DFT results

* cubic BN, substitutional C on the B site neighboring the H interstitial (C(B)–H(i)), charge +1, spin 1/2, about C3v symmetry, nucleus: B with 4 N at 1.53 to 1.57 Å, 2.3 Å from the atom with the most spin, mean of 3 alike: hybrid DFT (HSE06) ¹¹B quadrupolar coupling constant CQ 0.63 MHz, asymmetry parameter of the electric-field-gradient (EFG) tensor 0.53, integrated spin magnetization in the atom's Voronoi volume 0.019 electrons, s-projected spin magnetization within the atom's PAW sphere 0.004 electrons, p-projected spin magnetization within the atom's PAW sphere 0.010 electrons